First-principles data

amorphous In-Ga-Zn oxide (In:Ga:Zn = 10:1:1), In atom (bonded to 5 O and 1 H; to 5 O without the defect; 2.31 Å from the defect) at an O vacancy holding two H (charge 0; as two H on metals; the missing O was bonded to 2 In and 1 Ga; nearest metals In at 1.8 Å, In at 2.1 Å, Ga at 2.9 Å, In at 3.2 Å and In at 3.5 Å) by HSE06 on r2SCAN geometries (remark: such values missed their lab check, which had only other elements; a learned potential made the glass) → quadrupole coupling C_Q of ¹¹⁵In -199 MHz
amorphous InGaZnO4 (a-InGaZnO4), In atom (neighbours O at 2.09, 2.11, 2.12, 2.25 and 2.28 Å; nearest metal Zn at 3.06 Å; 4.1 Å from the defect) at an O vacancy holding one H (charge 0; as H on metal; the missing O was bonded to 1 In, 1 Ga and 2 Zn; nearest metals Ga at 2.0 Å, Zn at 2.2 Å, In at 2.3 Å, Zn at 2.4 Å and In at 3.5 Å) by HSE06 on r2SCAN geometries (remark: not checked against measurements; a learned potential made the glass; it may ionize in a larger cell; this method's Ga and In couplings were 30 to 70% too small in two measured radicals; the isotropic part lacks core polarization; this form is never the stable one in HSE06) → isotropic ¹¹⁵In hyperfine coupling 190 MHz, principal ¹¹⁵In hyperfine value (smallest in size) 185 MHz, principal ¹¹⁵In hyperfine value (middle in size) 186 MHz, principal ¹¹⁵In hyperfine value (largest in size) 198 MHz
the reaction Al(CH3CH(CH2)CH3)(EtCp)* → Al(CH3CH(CH2)CH3)* + (EtCp)* on Al-terminated NiAl(100) by rev-vdW-DF2 (remark: this method puts whole depositions too far uphill; an adsorbate's ring lies on the surface, and has nearly left its metal) → reaction energy (each species adsorbed separately) -1.13 eV
non-crystalline In–Ga–Zn oxide with [In]:[Ga]:[Zn] = 2:3:1, In atom (bonded to 5 O at 2.09 to 2.24 Å), quenched sample no. 8, free of defects by r²SCAN (remark: such values missed their lab check, which had only other elements; a learned potential made the glass) → quadrupole coupling C_Q of ¹¹⁵In 167 MHz, field-gradient asymmetry η 0.32
otherwise clean AlN(10-10) surface, reaction NH3(g) + Cl* → NH2* + HCl(g) (exchange with a surface group; the molecule's H atom bonds to the surface group's Cl atom, and the rest of the molecule stays on the surface) at a surface Al atom, H on an adjacent N atom, 1.23 nm² surface cell by rev-vdW-DF2//r2SCAN+rVV10 (remark: not checked against measurements; a higher saddle may lie on the way; the barrier may be largely the molecule's release from another site) → activation barrier (from the adsorbed state) 2.85 eV, transition-state energy (relative to the separated reactants) 0.78 eV, reverse barrier (from the adsorbed products) 0.23 eV, overall barrier (largest rise from any state to a later one, desorption included) 3.37 eV
gas-phase formation of HfClF3 and BCl2F from HfF4 and BCl3 via ligand exchange by CCSD(T)//ωB97X-D3(BJ) (remark: not checked against measurements; its basis overbinds saddles with such heavy atoms, so the barrier is probably too low) → transition-state enthalpy at 298 K (relative to the separated reactants, singlet path, step 2 of 2) -43.0 kJ/mol
N on Si's site near the interface of pseudomorphic Si0.75Ge0.25 on Si(001), depth in Si0.75Ge0.25 = 7.9 Å relative to interface 1, first-shell neighbours 1×Ge, 3×Si by HSE (remark: one site in one model; this method missed its lab check) → vertical level above valence band of Si0.75Ge0.25 (charge 0 to -1) 0.82 eV, relaxation energy after the vertical transition (charge 0 to -1) 0.24 eV, vertical level above valence band of Si0.75Ge0.25 (charge -1 to 0) 0.24 eV, relaxation energy after the vertical transition (charge -1 to 0) 0.34 eV, mass-weighted displacement ΔQ between the charge states (0/-1) 3.3 amu^½ Å
additional F atom in a-W36Si14N50, averaged over cells, excluding ZPE by PBEsol on rescaled r2SCAN geometries (remark: not checked against measurements; the glass itself settled at a site, which makes this unsure; a most stable site has a host atom moved to another place, and a lower one may have been missed; a cell of the glass isn't fully settled; a learned potential made the glass) → solution energy at the most stable site (per atom, from F2 gas) -3.88 eV
a free-standing (101) film of 6 cation layers cut from tetragonal (P42/nmc) Hf0.5Zr0.5O2, indexed on a 3.6 × 3.6 × 5.2 Å cell, Hf and Zr in alternate planes, bare, doped with 1 Ba for Hf and 1 O vacancy per 45 Å² cell, dopants in the second cation layer by r2SCAN on r2SCAN+rVV10 geometries (remark: not checked against measurements; the doped film is only metastable) → solution energy (taking up rock-salt BaO and giving off monoclinic HfO2) -0.057 eV per Ba, change on doping in the vacuum-level step (face near the dopants minus far face) -0.65 eV
antipolar Pbca-HfO2 with 6.25% of the host cations replaced by scandium and 1.56% of the oxygen sites left vacant to compensate, lattice-matched to the polar phase's (111) plane under 0% biaxial strain, own minimum-energy orientation, cation disorder from a single Hf30Sc2O63 SQS by HSE06 on r2SCAN+rVV10 geometries (remark: not checked against measurements) → energy relative to the polar Pca21 film -10.0 meV per formula unit
titanium disilicide (No. 70), randomly placed Ar atoms on Si sites, 2.9 defects per 100 lattice sites, i.e. 4% of the Si sublattice by r2SCAN on PBEsol geometries → rough share of the projected density of states at the Fermi level (on Ti) 81 %, rough share of the projected density of states at the Fermi level (on Si) 17 %, rough share of the projected density of states at the Fermi level (on Ar) 2 %
Ru(0001), with a quarter layer of O in hcp hollows (2×2), band of the symmetric Ti-N stretch of N bonded to two C and Ti (one mode per cell) at the reacting site after the step Ti(NMe2)4 → Ti(NMe2)3* + NMe2*, 1.0 nm² cell by GGA-PBEsol (remark: not checked against measurements; the product may have lower forms) → infrared intensity (per cell, field normal to the surface) 3.6 km/mol